DFT results

Calculations on OsMo2Ta3 (space group Cmmm, no. 65) with DFT-r2SCAN yield a volume of 16.4 Å³/atom. Calculations on Be2GeO4 (space group R-3, no. 148) with DFT-r2SCAN yield a formation energy of -2.49 eV/atom. With DFT-r2SCAN, we obtain for a neutral Cu-site vacancy (V_Cu) in CuSc4S2 (space group Cmcm, no. 63) a change of the net moment by a vacancy of 0.00 μB. Calculations on the (31-4) surface of Ti2VO5 (space group C2/c) with r²SCAN+U+rVV10 yield a surface energy of 1.58 J/m2. With DFT-r2SCAN, we obtain for a neutral Sc-site vacancy (V_Sc) in Zn3AgSc4 (space group P4/mmm, no. 123) a change of the net moment by a vacancy of 0.00 μB. Calculations on CdNa2S2 (space group Ibam, no. 72) with DFT-HSE06 yield a calculated least direct gap of 2.75 eV. With DFT-r2SCAN, we obtain for an AgCu4Nd(110) slab (space group F-43m, no. 216) a work function of 3.71 eV. Calculations on the (101) surface of NbBO4 (space group I41/amd) with DFT-r2SCAN yield an ionization energy of 7.44 eV. Calculations on an InSbTe3(0001) slab (space group R3m, no. 160) with r²SCAN+rVV10 yield a surface energy of 0.17 J/m2. Calculations on a Tc2Y(0001) slab (space group P6_3/mmc, no. 194) with r²SCAN+rVV10 yield a surface energy of 2.11 J/m2. Calculations on BaAg2SnS4 (space group I222) with r²SCAN, without spin-orbit coupling, over all directions yield a mean electron effective mass of 0.31 m_e. With HSEsol, we obtain for NbBi7Si8O28 (space group P1, no. 1) a calculated band gap of 1.82 eV.